Na2HgIn3 (space group Pmm2, No. 25) by r2SCAN -> ρλ product along the least favorable axis 31.6 ×10⁻¹⁶ Ω m²